First-principles data

Within r²SCAN on r²SCAN+rVV10 geometries, an O atom (bonded to C, and to Hf of the surface) of intact adsorbed dicobalt hexacarbonyl tert-butylacetylene on fluorinated monoclinic HfO2(-111), with 18.3 F per nm² (coverage 0.76 per nm²) (remark: the surface is metastable, as it has a lower form; a bond of the surface opens; less sure, as electrons probably drifted into a level that the hole pulls down) is found to have a QTAIM charge of O in the presence of the core hole, including the hole's charge of -0.76 e and an extra electrons in the adsorbate's Bader volumes with the core hole relative to the ground state (overestimate of charge transfer) of 0.08. The complex formed by silicon incorporated on the zirconium sublattice and germanium incorporated on the zirconium sublattice in monoclinic ZrO2 (net charge 0 e) was studied in r²SCAN, where its Bader charge on a single O atom at 1.4 Å from the defect centre equals -1.51 e, its Bader charge on a single O atom at 1.9 Å from the defect centre equals -1.30 e, its Bader charge on a single O atom at 2.0 Å from the defect centre equals -1.48 e, its Bader charge on a single O atom at 2.3 Å from the defect centre equals -1.30 e, its Bader charge on a single O atom at 2.6 Å from the defect centre equals -1.32 e and its partial charge q from Bader analysis of one O atom 2.9 Å away from the defect center, the lower in signed value of 2 types there equals -1.51 e.